Ge5Si (No. 8) by DFT-PBE → calculated energy gap between occupied and unoccupied states 0.074 eV
ZnSnAs2 (P-4m2), Bi substituting for Zn, 1 in 8 by PBE+D3(BJ) → calculated energy gap between occupied and unoccupied states 0.000 eV
laitakarite (Bi4Se3) (R-3m), S substituting for Se (3-fold site), 1 in 12 by rev-vdW-DF2 → calculated energy gap between occupied and unoccupied states 0.034 eV
2H-tungsten disulfide, N substitutional on S, +2% (0001) epitaxial strain, dopant fraction 1/16 by PBE+D3(BJ) → calculated energy gap between occupied and unoccupied states 0.000 eV
Ru2GeSi (No. 4), Rh substitutional on Ru (next to 3 Ge, 6 Ru and 4 Si), 1 in every 16 substituted by DFT-PBEsol → calculated energy gap between occupied and unoccupied states 0.000 eV
InGaAlSb3 (No. 25), Si substitutional on Sb (site 4 of 6), 1 in every 12 substituted by DFT-PBEsol → calculated energy gap between occupied and unoccupied states 0.000 eV
Ga3Al3As5Sb (No. 156) by PBE0 → calculated energy gap between occupied and unoccupied states 1.197 eV
In3GaN4 (No. 156) by DFT-r2SCAN → calculated energy gap between occupied and unoccupied states 0.143 eV
Mo2SeTe3 (P3m1), Bi substituting for Mo (next to 6 Te), under -2.25% of biaxial strain in the (0001) plane, 1 in 8 by optB88-vdW → calculated energy gap between occupied and unoccupied states 0.000 eV
RuAl2 (No. 139), Au substitutional on Ru, 1 in every 9 substituted by DFT-PBEsol (remark: doubtful: the moment doesn't fit the electron count, so bands are partly filled on this k-mesh) → calculated energy gap between occupied and unoccupied states 0.000 eV
Ge7Si (No. 156), Mn substitutional on Si, 1 in every 4 substituted by PW91 (remark: doubtful: the moment doesn't fit the electron count, so bands are partly filled on this k-mesh) → calculated energy gap between occupied and unoccupied states 0.000 eV
BiSb3SeTe5 (No. 8), neutral vacancy on the Te sublattice (site 1 of 5), 30-atom supercell by PBE+D3(BJ) → calculated energy gap between occupied and unoccupied states 0.198 eV
In3GaTe2Se2 (No. 156) by PBE+D3 → calculated energy gap between occupied and unoccupied states 0.150 eV
Si4N4SO (No. 8), neutral vacancy on the N sublattice (site 2 of 2), 30-atom supercell by HSE06@PBE (remark: doubtful) → calculated energy gap between occupied and unoccupied states 1.001 eV, net spin magnetization integrated over the cell 0.999 μ_B
Ca3Ag3PAs2 (No. 143), neutral vacancy on the As sublattice (next to 3 Ag and 6 Ca), 27-atom supercell by optB86b-vdW → calculated energy gap between occupied and unoccupied states 0.000 eV
AlSb (aluminum antimonide) (No. 156), neutral vacancy on the Sb sublattice, +1% biaxial strain in the (0001) plane, 36-atom supercell by HSEsol → calculated energy gap between occupied and unoccupied states 0.000 eV, maximum spin magnetic moment on a single atom 0.148 μ_B
BaAg2SnSe4 (No. 23) by LAK → calculated energy gap between occupied and unoccupied states 0.736 eV
Be3ZnO3Se (No. 6), In substitutional on Zn, 1 in every 4 substituted by DFT-PBEsol → calculated energy gap between occupied and unoccupied states 0.000 eV
InAlAsSb (No. 160), Ga substitutional on In, 1 in every 7 substituted by r²SCAN+rVV10 → calculated energy gap between occupied and unoccupied states 0.181 eV
In2GaPAs2 (No. 44), Cd substitutional on In (next to 4 As), 1 in every 10 substituted by DFT-PBE → calculated energy gap between occupied and unoccupied states 0.000 eV
Ga2Al3As3Sb2 (No. 1), neutral As self-interstitial, 30-atom supercell by DFT-PBEsol → calculated energy gap between occupied and unoccupied states 0.000 eV
Sn3SeTe2 (No. 164), -0.75% biaxial epitaxial strain on (0001), i.e. {111} referred to the cubic parent cell by DFT-PBEsol → calculated energy gap between occupied and unoccupied states 0.000 eV
Ti3Al (trititanium aluminide) (No. 194), Hf substitutional on Ti, 1 in every 18 substituted by DFT-PBE → calculated energy gap between occupied and unoccupied states 0.000 eV
Mo3TlSe3 (No. 176), Ag substitutional on Tl, 1 in every 4 substituted by DFT (LDA) → calculated energy gap between occupied and unoccupied states 0.000 eV